crystal; symmetry; case; theory; remark; result
wurtzite GaN; P6₃mc; Li-Zn pair (Li_Ga–Zn_Ga), most stable geometry for each charge state; HSE06 hybrid DFT; "the pair may not be bound; not checked against measurements"; "lowest eigenvalue of the elastic dipole tensor in charge state -3, with the Fermi level at the VBM (positive for lattice expansion) 4.2 eV; intermediate principal component of the defect elastic dipole in charge state -3, Fermi energy at the valence-band maximum, positive for a defect that expands the host 4.4 eV; P_max(q = -3, E_F = E_VBM), largest eigenvalue of the elastic dipole tensor (positive = expansion) 9.5 eV"
orthorhombic Hf1 O2; Pca2₁; F-Y pair (F_O–Y_Hf), most stable geometry for each charge state; HSE06 hybrid DFT; not checked against measurements; "lowest eigenvalue of the elastic dipole tensor in charge state -2, with the Fermi level at the VBM (positive for lattice expansion) 7.9 eV; intermediate principal component of the defect elastic dipole in charge state -2, Fermi energy at the valence-band maximum, positive for a defect that expands the host 12.4 eV; P_max(q = -2, E_F = E_VBM), largest eigenvalue of the elastic dipole tensor (positive = expansion) 26.3 eV"
cubic Y₂O₃; Ia-3; Al interstitial (Alᵢ), most stable configuration on the diffusion path; r2SCAN meta-GGA; "a rival form or path lies close; not checked against measurements"; "lowest eigenvalue of the elastic dipole tensor in charge state +1, with the Fermi level at the VBM (positive for lattice expansion) 4.3 eV; intermediate principal component of the defect elastic dipole in charge state +1, Fermi energy at the valence-band maximum, positive for a defect that expands the host 4.3 eV; P_max(q = +1, E_F = E_VBM), largest eigenvalue of the elastic dipole tensor (positive = expansion) 17.5 eV"
sapphire (Al₂O₃); -; Hf-Hf pair (Hf_Al–Hf_Al), most stable geometry for each charge state; DD-r2SCAN; "the supercell may bias an open shell's anisotropy; not checked against measurements"; "lowest eigenvalue of the elastic dipole tensor in charge state +1, with the Fermi level at the VBM (positive for lattice expansion) 33.4 eV; intermediate principal component of the defect elastic dipole in charge state +1, Fermi energy at the valence-band maximum, positive for a defect that expands the host 38.3 eV; P_max(q = +1, E_F = E_VBM), largest eigenvalue of the elastic dipole tensor (positive = expansion) 38.3 eV"
4H-SiC; -; Al-C pair (Al_Si–Cᵢ), most stable geometry for each charge state; r2SCAN meta-GGA; not checked against measurements; "lowest eigenvalue of the elastic dipole tensor in charge state -1, with the Fermi level at the VBM (positive for lattice expansion) 12.4 eV; intermediate principal component of the defect elastic dipole in charge state -1, Fermi energy at the valence-band maximum, positive for a defect that expands the host 18.9 eV; P_max(q = -1, E_F = E_VBM), largest eigenvalue of the elastic dipole tensor (positive = expansion) 29.8 eV"
diamond cubic Si; Fd-3m; Au-Bi pair (Au_Si–Bi_Si), most stable geometry for each charge state; HSE06 hybrid DFT; the spin is unsure; "lowest principal elastic dipole moment at charge 0 (positive sign: defect expands the lattice) 1.3 eV; intermediate eigenvalue of the elastic dipole tensor in charge state 0 (positive for lattice expansion) 14.7 eV; highest principal component of the elastic dipole tensor, P_max (charge state 0, positive for expansion of the host) 17.0 eV"
zinc-blende GaAs; F-43m; interstitial Ir, in its lowest form at each charge; DD-r2SCAN; -; "lowest eigenvalue of the elastic dipole tensor in charge state -1, with the Fermi level at the VBM (positive for lattice expansion) 7.4 eV; intermediate principal component of the defect elastic dipole in charge state -1, Fermi energy at the valence-band maximum, positive for a defect that expands the host 7.5 eV; P_max(q = -1, E_F = E_VBM), largest eigenvalue of the elastic dipole tensor (positive = expansion) 10.1 eV"
cubic Mg1 O1; Fm-3m; Sc-Ti pair (Sc_Mg–Ti_Mg), most stable geometry for each charge state; DD-r2SCAN; "the supercell may bias an open shell's anisotropy; not checked against measurements"; "lowest principal elastic dipole moment at charge 0 (positive sign: defect expands the lattice) 6.1 eV; intermediate eigenvalue of the elastic dipole tensor in charge state 0 (positive for lattice expansion) 11.2 eV; highest principal component of the elastic dipole tensor, P_max (charge state 0, positive for expansion of the host) 13.5 eV"